Calculated properties

Task: estimate the r²SCAN result for a PKA on the P sublattice of InP (indium phosphide) (F4̄3m, no. 216) (bonded to 4 In, 144-atom cell at 0 K, kicked about 3° off [100], 52° from pointing at a bonded neighbour, on a line that passes 1.9 Å from the In atom 4.5 Å ahead, one trajectory after a recoil of 10.9 eV) (remark: not checked against measurements).
Answer: total formation energy of the relaxed residual defects 5.86 eV

Q: What does PBEsol on r2SCAN geometries give for a recoiling Sb atom in GaSb (F-43m) (bonded to 4 Ga, 144-atom cell at 0 K, kicked along [0.32 -0.48 1], 26° from pointing at a bonded neighbour, on a line that passes 1.2 Å from the Ga atom 2.4 Å ahead, one trajectory after a recoil of 11.9 eV) (remark: not checked against measurements)?
A: The total formation energy of the relaxed residual defects is 3.18 eV.

Q: What does r2SCAN molecular dynamics give for a PKA on the Te sublattice of Sb₂Te₃ (tetradymite structure, bonded to 3 Sb, 140-atom cell at 0 K, at r2SCAN+rVV10's lattice, kicked about 3° off the line of one of its bonds, away from that neighbour, 86° from pointing at a bonded neighbour, 122° from the c axis, on a line that passes 1.2 Å from the Te atom 3.7 Å ahead) (remark: not checked against measurements)?
A: The stored energy E_stored of the relaxed displacement damage from a primary knock-on atom of 11.9 eV is 3.27 eV.

Q: What does r²SCAN give for a PKA on the Hf sublattice of HfO₂ (hafnium oxide) (monoclinic baddeleyite structure, axes a < b < c, β = 99°, bonded to 7 O, 192-atom cell at 0 K, kicked about 3° off [001], 31° from pointing at a bonded neighbour, on a line that passes 1.1 Å from the O atom 1.8 Å ahead, one trajectory after a recoil of 39.1 eV) (remark: not checked against measurements)?
A: The total formation energy of the relaxed residual defects is 9.94 eV.